Calculated properties

At the r2SCAN with semicore states level, an O atom (bonded to 3 In and 1 Zn at 1.96 to 2.25 Å) in a-InGaZnO4 (low density, 5.53 g/cc) (no defects, quench #7) (remark: such values missed their lab check; a learned potential made the glass) shows a ¹⁷O NMR quadrupolar coupling parameter C_Q of 1.51 MHz.